{"compound": "Ni3MnS4", "space_group": "P-43m", "system": "Cr_Mn, 1 in every 4 substituted", "method": "LDA", "DOS within ~0.4 eV of E_F [states/eV per atom]": 0.669}
{"compound": "Ti2Zr2HfN5", "space_group": "I4mm", "system": "neutral V_Ti (site 1 of 2), supercell of 50 atoms", "method": "HSE06", "DOS within ~0.4 eV of E_F [states/eV per atom]": 0.276}
{"compound": "HfNb7C6Si2", "space_group": "P3m1", "system": "W substituting for Nb (site 5 of 7), 14.3% W", "method": "r2SCAN+SOC", "DOS within ~0.4 eV of E_F [states/eV per atom]": 0.360}
{"compound": "Sc5C", "space_group": "R-3m", "system": "O_C, 1 in every 4 substituted", "method": "r2SCAN", "DOS within ~0.4 eV of E_F [states/eV per atom]": 1.208}
{"compound": "Al3Cu7Ag2", "space_group": "Imm2", "system": "neutral V_Cu (site 2 of 4), supercell of 36 atoms", "method": "r2SCAN+D4", "DOS within ~0.4 eV of E_F [states/eV per atom]": 0.259}
{"compound": "Al2Mn2WCrMo2", "space_group": "P-4m2", "method": "r2SCAN", "remark": "doubtful", "DOS within ~0.4 eV of E_F [states/eV per atom]": 0.630, "spin polarization near the Fermi level [%]": 24.64, "maximum local spin moment [μ_B]": 3.506, "alloy formation enthalpy from the F-43m parent compounds MoCrMnAl and MoWMnAl [meV atom⁻¹]": 4.663}
{"compound": "Mo2Ga2C", "space_group": "P63/mmc", "system": "Al substituting for Mo, 25% Al", "method": "r2SCAN", "DOS within ~0.4 eV of E_F [states/eV per atom]": 0.360}
{"compound": "Ga4Co2Hf3", "space_group": "P3", "system": "neutral Hf_Ga (12-fold site), supercell of 27 atoms", "method": "r2SCAN+rVV10", "DOS within ~0.4 eV of E_F [states/eV per atom]": 0.447}